DFT results

crystal	space group	system	functional	result	expt.
rhombohedral SrLa2Pt	R3m, No. 160	-	r2SCAN	magnetic moment per atom 0.08 μ_B/atom	-
tetragonal Tm2Ni2Sn	P4/mbm, No. 127	-	r2SCAN	mean Tm Bader volume 15.2 Å^3; mean Ni Bader volume 18.2 Å^3; mean Sn Bader volume 27.0 Å^3	-
K2ZnPb	Cmcm	-	r²SCAN+SOC	valence-band spin-splitting energy 0.00 meV; α (VB spin splitting) 0.00 eV Å; conduction band spin-splitting energy 0.00 meV; spin-splitting parameter α of the conduction band 0.00 eV Å	-
hexagonal Hf3Zr3NiBi2	P-62m, No. 189	-	r2SCAN	CIELAB lightness 76; CIE a* -2; yellowness (b*) 6; colour coordinate C* (CIELAB) 6	-
monoclinic Ba2EuPoO6	C2/m, No. 12	-	r2SCAN	volume 16.6 Å³/atom	-
fangite (Tl3AsS4)	-	-	r²SCAN+rVV10	bulk modulus B 23 GPa	-
monoclinic Ag3IF3	C2/m, No. 12	-	r2SCAN	small-sphere absorption in water over the 400–700 nm range 15 μm²/μm³; small-sphere absorption in water over the 700–1350 nm range 15 μm²/μm³	-
Mg6Pt5Cu	P2/m	-	r2SCAN	interband imaginary permittivity ε″ at 0.5 eV 91; interband imaginary permittivity ε″ at 0.75 eV 39; interband imaginary permittivity ε″ at 1 eV 26; interband imaginary permittivity ε″ at 1.25 eV 22; interband imaginary permittivity ε″ at 1.5 eV 21; interband imaginary permittivity ε″ at 2 eV 15	-
tetragonal KPb2Br5	I4/mcm, No. 140	-	r²SCAN+rVV10	electron DOS effective mass 0.97 m_0; effective density of states for electrons at room temperature 2.4e+19 cm⁻³; splitting between the lowest and second-lowest conduction bands 0.26 eV; effective mass of holes 2.2 m_0; DOS effective mass m*_DOS (holes) 6.0 m_0; effective density of states in the valence band at room temperature 3.7e+20 cm⁻³	-
tetragonal GeS2	P42/nmc, No. 137	-	HSE06	calculated energy gap 2.26 eV	GeS2 (amorphous): optical gap = 3.2 eV (298 K, approximate)
tetragonal Y2TiRuSi2	P-4m2, No. 115	99Ru Mössbauer spectroscopy	r2SCAN	Ru isomer shift relative to Ru metal -0.25 mm/s; ruthenium nuclear quadrupole coupling e²Qq 0.00 mm/s; principal EFG component V_zz at the Ru site 0.026 ×10²¹ V/m²; EFG asymmetry parameter η at the Ru site 0.00	-
tetragonal MgZr2Cu	P4mm, No. 99	-	r2SCAN	mean Mg Bader volume 8.8 Å^3; mean Zr Bader volume 23.2 Å^3; mean Cu Bader volume 24.5 Å^3	-
tetragonal WFe4Al5	P4/mmm, No. 123	-	r2SCAN	shear modulus G 72.5 GPa; modulus of elasticity 188 GPa; transverse contraction ratio 0.29; D_calc 6.78 g/cm^3; B 150 GPa; elastic anisotropy index Aᵁ 4.5	-
monoclinic HfSi2O6	C2/c, No. 15	-	r2SCAN	average electron effective mass 5.50 m_0	-
orthorhombic MoNiGa	Imma, No. 74	-	r2SCAN	DOS at E_F 0.55 per eV per atom	-
tetragonal CaCuAlGe2	I-4m2, No. 119	-	r2SCAN	reflectance (λ = 450 nm) 53 %; reflectance (λ = 550 nm) 49 %; reflectance (λ = 633 nm) 47 %; reflectance (λ = 650 nm) 47 %	-